| compound | space group | theory | cell volume per atom [A^3/atom] |
|---|---|---|---|
| rhombohedral KNa₂SbCl₆ | No. 146 | r2SCAN+rVV10 | 28 |
| rhombohedral FrKBr₂ | No. 166 | r2SCAN+rVV10 | 42 |
| orthorhombic Pd₂IrTe₂ | No. 72 | DFT (r2SCAN) | 20 |
| HfPd2Au4 | C2/m | DFT (r2SCAN) | 17 |